{"compound": "decomposition of surface-bound SiBr(CH3)2 to surface-bound Si(CH3)2 and bromine adatom on W(110)", "method": "rev-vdW-DF2", "d_TS(Si-Br), breaking bond [Å]": 2.98, "abs(ν_imag) at the TS, rigid slab [1/cm]": 76, "net Bader charge of the adsorbate at the transition state [e]": -0.51, "ΔZPE‡ (forward) [eV]": -0.01}